First-principles data

cubic RbBaSnNbO6 (F-43m) was studied in r²SCAN, where its shear modulus equals 108 GPa and its Young's modulus equals 267 GPa. Within r2SCAN+D4, ZrBr2 (P63/mmc) is found to have a formation energy of -1.5 eV/atom. As measured, ZrBr2 (phase not stated) has a formation enthalpy of -96.7 kcal/mol (298 K). Within r²SCAN, pyrochlore yttrium hafnate is found to have a bulk modulus of 182 GPa. monoclinic Er2Mo2O7 (P2_1) was studied in r2SCAN+U, where its formation energy equals -2.9 eV/atom. tetragonal Ca5Fe2N4 (P4/ncc) was studied in HSE, where its calculated band gap equals 0.9 eV. Within HSEsol, tetragonal Ga2Se5 (I4/m) is found to have a calculated least direct gap of 2.35 eV, a calculated band gap with spin-orbit coupling of 2.26 eV, a density of 5.28 g/cm³ and an energy above competing phases of 40 meV/atom. ScHfN2 (R-3m) was studied in Eliashberg theory (on r2SCAN's linear response, with PBEsol's spin-orbit correction), where its product of λ and the phonons' mean square energy in r2SCAN, with any correction for spin-orbit coupling equals 979 meV² and its logarithmic mean energy of the phonons that couple in r2SCAN, with any correction for spin-orbit coupling equals 37.6 meV. Within r²SCAN, Al3Ge2Sb3 (R3m) is found to have a density of 4.39 g/cm³, an energy above competing phases of 55 meV/atom and a cohesive energy of 3.42 eV/atom.